Simulation summary

According to r2SCAN, W3Pt2Si4 (C2/m) has a cell volume per atom of 14 A^3/atom.